Within r2SCAN+rVV10, the band of the rock of SiH2 bonded to Si (mixed with the wag of SiH2 bonded to Si; one mode per cell) at the reacting site after the step Si2H6(g) → Si2H5* + H* (at the two atoms of one dimer (bare Si and bare Si)) on clean Si0.75Ge0.25(001)-2×1 (computational cell 2.4 nm² in area) (remark: the product may have lower forms) is found to have a band position (harmonic approximation) of 520 1/cm. Within HSE06, a pair made of a nitrogen-on-oxygen substitution and a carbon-on-oxygen substitution in sapphire (Al2O3) (charge +1, spin 1, about C1 symmetry, nucleus: Al with 5 O at 1.86 to 1.98 Å and 1 N at 1.96 Å, 2.76 Å from the atom with the most spin) (remark: the ground state is unsure) is found to have an aluminum-27 nuclear quadrupole coupling eQV_zz/h of 3.32 MHz, an asymmetry parameter of the electric-field-gradient (EFG) tensor of 0.70, an integrated spin magnetization in the atom's Voronoi volume of 0.028 electrons, a l = 0 projected spin population in the atom's PAW sphere of 0.008 electrons, a p-orbital spin population in the atom's PAW sphere of 0.011 electrons and a d-orbital spin population in the atom's PAW sphere of 0.005 electrons. a free pair of neutral lutetium and hafnium atoms (energies in the center-of-mass system, collision at zero impact parameter, lowest state found) was studied in scalar-relativistic PBE0 (remark: not checked against measurements), where its minimum approach distance at an energy of 300 eV equals 0.968 Å, its minimum approach distance at an energy of 1000 eV equals 0.746 Å and its minimum approach distance at an energy of 3000 eV equals 0.569 Å. Within TASK on r2SCAN geometries, SnO2 (tetragonal, P42/mnm) with 1.56% F occupancy of the O site (8.6×10²⁰ cm⁻³) (regularly spaced neutral dopants, constrained to the pristine r2SCAN cell, no SO coupling) (remark: the same calculation in HSE06 missed its lab check) is found to have an optical bandgap increase with EF raised rigidly in the undoped host bands to give the same electron count of 1.202 eV, an electron optical mass (pristine host, rigid-band model, same carrier concentration) of 0.388 m_0 and a bare plasma energy for the same number of electrons in the rigid bands of the undoped host of 1.75 eV. AlH3Cl adspecies on the Al termination of CuAl2(001) (theta phase) was studied in rev-vdW-DF2 (remark: this method missed its lab check), where its formation energy (reference species: Al(s), HCl(g), H2(g)) equals -2.33 eV. An O atom (bonded to 1 Ga and 2 Zn; 3.92 Å from the defect) at an O vacancy holding two H (charge 0; as two H on metals; the missing O was bonded to 3 In and 1 Ga; nearest metals Ga at 1.9 Å, In at 2.3 Å, In at 2.4 Å, In at 2.8 Å and In at 3.6 Å) in reduced-density amorphous InGaZnO4 (ρ = 5.53 g cm⁻³) was studied in r2SCAN (remark: such values missed their lab check; a learned potential made the glass; includes a lasting rearrangement of the glass), where its ¹⁷O QCC (C_Q) equals 4.47 MHz and its EFG tensor asymmetry equals 0.68. Al(SiH3)Cl2(g) dissociating to AlCl2(g) and SiH3(g) was studied in PBE0-D3(BJ)//ωB97X-D3(BJ) (remark: not checked against measurements), where its BDE at 0 K equals 2.91 eV. Within r2SCAN on r2SCAN+rVV10 geometries, a C atom (in C2H6Al; bonded to 3 H and Al) of reacted AlMe3 (split into C2H6Al (on O and Ru) and CH3 (on Ru)) on Ru(0001) with one hcp-bound O atom per four top-layer Ru atoms (2×2 periodicity) (surface concentration Γ = 0.99 nm⁻²) (remark: other products may be lower) is found to have a ground-state QTAIM charge of C of -0.74 e, a net Bader charge of the core-ionized carbon atom, core-hole charge included of -1.35 e and a Bader electron gain ΔN of the adsorbate in response to core ionization (overestimates the transferred charge) of 0.45.